* CoSi2 (space group Fm-3m), additional atom of tin, having replaced one Si by kick-out, that Si pushed off its site: LAK + defect scattering theory (remark: not checked against measurements; less reliable, as a host atom has left its site) residual resistivity per atomic percent in the dilute limit 18.0 μΩ cm per at.%
* Al3Zr (space group Pm-3m), nearest-neighbor C_i–V_Al pair: RPBE + defect scattering theory (remark: not checked against measurements) residual resistivity per atomic percent in the dilute limit 12.7 μΩ cm per at.%
* PdSi (space group Pnma), Cl substituting for Pd in an off-center position: r2SCAN + defect scattering theory (remark: not checked against measurements; only metastable, as the same atoms are lower as a pair) average residual resistivity per at.% over crystal directions, dilute limit 37.9 μΩ cm per at.%, a-axis residual resistivity per atomic percent in the dilute limit 32.4 μΩ cm per at.%
* Cu2Al3 (space group P-3m1), interstitial O next to a vacancy of Al, vacancy on the 1a Al site: PBEsol + defect scattering theory (remark: not checked against measurements; only metastable, as the same atoms are lower as a pair) average residual resistivity per at.% over crystal directions, dilute limit 27.8 μΩ cm per at.%
* AuAl2 (space group Fm-3m), Cl_i, with one Au atom displaced off-site: LAK + defect scattering theory (remark: not checked against measurements; less reliable, as a host atom has left its site; spin-orbit coupling would change it) residual resistivity per atomic percent in the dilute limit 19.8 μΩ cm per at.%
* Ru2Si (space group Pnma), interstitial N next to a vacancy of Ru, vacancy on the 4c Ru site whose nearest neighbor is Si at 2.45 Å: r2SCAN + defect scattering theory (remark: not checked against measurements) average residual resistivity per at.% over crystal directions, dilute limit 51.3 μΩ cm per at.%, a-axis residual resistivity per atomic percent in the dilute limit 66.0 μΩ cm per at.%, specific residual resistivity along the b axis (dilute limit) 31.2 μΩ cm per at.%, dilute-limit defect resistivity per at.% for current along c 56.7 μΩ cm per at.%
* Al5W (space group P6322), nearest-neighbor O_i–V_Al pair, vacancy on the 2d Al site, in a hole beside the vacant site: LAK + defect scattering theory (remark: not checked against measurements; only the initial slope, as a whole at.% may add far less; probably only metastable against splitting into two defects) average residual resistivity per at.% over crystal directions, dilute limit 49.6 μΩ cm per at.%
* Ru2Al3 (space group I4/mmm), C at a vacancy of Al near Al on Ru's site: RPBE + defect scattering theory (remark: not checked against measurements) average residual resistivity per at.% over crystal directions, dilute limit 47.7 μΩ cm per at.%